substitutional Ge on the Ta site 0.6 Å below the N-terminated ε-TaN(10-11) surface, relaxed Ge position: off-site; rev-vdW-DF2 (remark: this method missed its lab check on pure metals); substitution energy (Ge taken from solid Ge, Ta returned to solid Ta): 1.49 eV
one ruthenium atom incorporated on the aluminum sublattice of IrAl at 4.4 Å below the Al/Ir-terminated (110) face; r²SCAN+rVV10 on rescaled rev-vdW-DF2 geometries (remark: the same calculation in rev-vdW-DF2 missed its lab check on pure metals); substitution energy (Ru taken from solid Ru, Al returned to solid Al): 4.42 eV
one copper atom incorporated on the nickel sublattice of NiSi at 1.6 Å below the Ni/Si-terminated (010) face, crystal axes b, a, c in order of increasing length; RPBE on rescaled rev-vdW-DF2 geometries (remark: the same calculation in rev-vdW-DF2 missed its lab check on pure metals); substitution energy (Cu taken from solid Cu, Ni returned to ferromagnetic solid Ni): 1.19 eV; segregation energy (from the like site 5.0 Å deep, negative if this site is favored): -0.07 eV
O_Si in NbSi2(10-12) (Si termination, depth 1.9 Å), relaxed O position: off-site; rev-vdW-DF2 (remark: this method missed its lab check on pure metals; metastable, as a structure with a displaced host atom lies lower); substitution energy (O taken from gaseous H2O minus H2, Si returned to solid Si): 1.44 eV; segregation energy (from the like site 4.1 Å deep, negative if this site is favored): -1.15 eV
Ti in place of one Ni atom 3.4 Å below the ferromagnetic Ni(100) surface; r²SCAN+rVV10 on rescaled rev-vdW-DF2 geometries (remark: the same calculation in rev-vdW-DF2 missed its lab check on pure metals); substitution energy (Ti taken from solid Ti, Ni returned to ferromagnetic solid Ni): -1.18 eV; segregation energy (from the like site 5.2 Å deep, negative if this site is favored): 0.08 eV
substitutional Ga at a lattice site 2.3 Å below the stepped Mo(321) surface; RPBE on rescaled rev-vdW-DF2 geometries (remark: the same calculation in rev-vdW-DF2 missed its lab check on pure metals); substitution energy (Ga taken from gaseous GaH3 minus 3/2 H2, Mo returned to solid Mo): -1.04 eV; segregation energy (from the like site 4.0 Å deep, negative if this site is favored): 0.12 eV
one hydrogen atom incorporated on the titanium sublattice of C54-type TiSi2 at 1.0 Å below the silicon-terminated (111) face, axes a < b < c, H sits at the side of the vacancy, whose formation is included; rev-vdW-DF2 (remark: this method missed its lab check on pure metals; the clean surface is partly reconstructed); substitution energy (H taken from gaseous ½ H2, Ti returned to solid Ti): 2.40 eV; segregation energy (from the like site 4.7 Å deep, negative if this site is favored): -1.49 eV
W substituting for one Si atom in the outermost atomic layer of Si-terminated TaSi2(10-12); r²SCAN+rVV10 on rescaled rev-vdW-DF2 geometries (remark: the same calculation in rev-vdW-DF2 missed its lab check on pure metals); substitution energy (W taken from solid W, Si returned to solid Si): 3.27 eV; segregation energy (from the like site 4.2 Å deep, negative if this site is favored): 0.80 eV
W in place of one Si atom in the top plane of the Si-terminated tetragonal WSi2(112) surface; RPBE on rescaled rev-vdW-DF2 geometries (remark: the same calculation in rev-vdW-DF2 missed its lab check on pure metals); substitution energy (W taken from solid W, Si returned to solid Si): 2.42 eV; segregation energy (from the like site 4.4 Å deep, negative if this site is favored): 0.16 eV
substitutional Ni at a lattice site 2.3 Å below the stepped Ru(10-15) surface; BEEF-vdW on rescaled rev-vdW-DF2 geometries (remark: the same calculation in rev-vdW-DF2 missed its lab check on pure metals); substitution energy (Ni taken from ferromagnetic solid Ni, Ru returned to solid Ru): 0.29 eV; segregation energy (from the like site 3.9 Å deep, negative if this site is favored): -0.06 eV
substitutional O at the Si site 2.1 Å below the Sc-terminated ScSi(010) surface, axes c < a < b, O relaxes off the site; r²SCAN+rVV10 on rescaled rev-vdW-DF2 geometries (remark: the same calculation in rev-vdW-DF2 missed its lab check on pure metals); substitution energy (O taken from gaseous H2O minus H2, Si returned to solid Si): -0.15 eV; segregation energy (from the like site 5.4 Å deep, negative if this site is favored): -0.21 eV
Pt_Cu defect 5.4 Å below the Cu(100) surface; RPBE on rescaled rev-vdW-DF2 geometries (remark: the same calculation in rev-vdW-DF2 missed its lab check on pure metals); substitution energy (Pt taken from solid Pt, Cu returned to solid Cu): -0.61 eV
Cu in place of one Si atom in the top plane of the Si-terminated MnP-type RhSi(011) surface, crystal axes b, a, c in order of increasing length; rev-vdW-DF2 (remark: this method missed its lab check on pure metals); substitution energy (Cu taken from solid Cu, Si returned to solid Si): 1.81 eV; segregation energy (from the like site 4.2 Å deep, negative if this site is favored): -0.63 eV
Ru_Si in CoSi2(111) (Si termination, depth 4.5 Å); BEEF-vdW on rescaled rev-vdW-DF2 geometries (remark: the same calculation in rev-vdW-DF2 missed its lab check on pure metals; the thin clean slab is slightly more stable with its upper planes slid); substitution energy (Ru taken from solid Ru, Si returned to solid Si): 0.36 eV; segregation energy (from the like site 6.1 Å deep, negative if this site is favored): -0.01 eV
Pt in place of one Ir atom 2.2 Å below the stepped Ir(211) surface; r²SCAN+rVV10 on rescaled rev-vdW-DF2 geometries (remark: the same calculation in rev-vdW-DF2 missed its lab check on pure metals); substitution energy (Pt taken from solid Pt, Ir returned to solid Ir): 0.21 eV; segregation energy (from the like site 4.6 Å deep, negative if this site is favored): -0.06 eV
N substituting for one Si atom in the outermost atomic layer of Si-terminated ZrSi2(021), axes c < a < b, N relaxes off the site; r²SCAN+rVV10 on rescaled rev-vdW-DF2 geometries (remark: the same calculation in rev-vdW-DF2 missed its lab check on pure metals); substitution energy (N taken from gaseous NH3 minus 3/2 H2, Si returned to solid Si): 0.34 eV; segregation energy (from the like site 5.6 Å deep, negative if this site is favored): -2.09 eV